{"compound": "A15 Nb3Rh", "system": "(001) biaxial strain, ε = -0.75%", "method": "HSE06 hybrid DFT", "remark": "without LO-TO splitting", "highest Γ-point phonon frequency [1/cm]": 333}
{"compound": "FrLiHgS2", "space_group": "I-4m2", "method": "r2SCAN meta-GGA", "ε(0)": 13}